DFT results

With PET-MAD-S 1.6 (machine-learned potential), we obtain for B19 TiPd (Pmma) (+4.5% uniaxial strain along [010]) a lowest optical phonon at the zone centre (negative if imaginary) of 79.87 cm⁻¹.

Calculations on ScInN2 (P-3m1) with PET-OMat-S (machine-learned potential) yield a lowest optical phonon at the zone centre (negative if imaginary) of 73.33 cm⁻¹.

With PBE, we obtain for AuIn5S8 (F-43m, #216) a lowest optical phonon at the zone centre (negative if imaginary) of 38.73 cm⁻¹.

Calculations on TiV3O8 (Pmmm, #47) with PET-OMat-S (machine-learned potential) yield a lowest optical phonon at the zone centre (negative if imaginary) of -92.27 cm⁻¹.

With PBEsol, we obtain for ThAl (Cmcm, #63) (+3.6% strain along [100], no Poisson relaxation) a lowest optical phonon at the zone centre (negative if imaginary) of 75.11 cm⁻¹.

With MACE-MPA-0 (machine-learned potential), we obtain for Cd2STe (P3m1, #156) (biaxial ε∥ = +1.5%, (0001) plane) a lowest optical phonon at the zone centre (negative if imaginary) of 35.25 cm⁻¹.

Calculations on RhPt2 (P-3m1, #164) (biaxial ε∥ = +1.5%, (0001) plane) with CHGNet 0.3.0 (machine-learned potential) yield a lowest optical phonon at the zone centre (negative if imaginary) of 42.51 cm⁻¹.

Calculations on Ag2InAl3 (Fmm2, #42) with MACE-MPA-0 (machine-learned potential) yield a lowest optical phonon at the zone centre (negative if imaginary) of 49.78 cm⁻¹.

In experiments on unstrained SiO2 (quartz (amethyst), P3121), the size of the birefringence is 0.009 (single crystal). In experiments on unstrained SiO2 (quartz, P3121), the refractive index is 1.544 (at 589 nm, birefringent). In experiments on unstrained SiO2 (α-quartz, P3121), the electronic permittivity is 2.4. With PBE, we obtain for alpha-quartz SiO2 (biaxial ε∥ = +3%, (0001) plane) a lowest optical phonon at the zone centre (negative if imaginary) of 33.70 cm⁻¹, a mean electronic relative permittivity of 2.356, a long-wavelength refractive index (mean over directions) of 1.535 and a birefringence (extraordinary less ordinary index) of -0.003.

Calculations on Mg3ZnSi2O8 (R-3m, #166) with rigid-ion Morse (force field) yield a lowest optical phonon at the zone centre (negative if imaginary) of 169.5 cm⁻¹.

With PBE, we obtain for WIr3 (Pm-3m, #221) a lowest optical phonon at the zone centre (negative if imaginary) of 102.9 cm⁻¹.

Calculations on Zr2O3S (Pmm2, #25) with SevenNet-0+D3(BJ) (machine-learned potential) (remark: doubtful: it relaxed to a cell whose proportions differ from the given one's by over 8%) yield a lowest optical phonon at the zone centre (negative if imaginary) of 43.36 cm⁻¹.